DFT results

According to DFT (r2SCAN), ZnSiO3 (P212121) has a theoretical density of 3.69 g cm⁻³ and an atomisation energy per atom of 5.29 eV/atom. Measurements on ZnSiO3 (amorphous) find a density of 3.86 g/cm³ (glass).

According to r2SCAN+rVV10, triclinic AgInO5As (P-1, no. 2) has a mean atomic volume of 13.6 Å3/atom.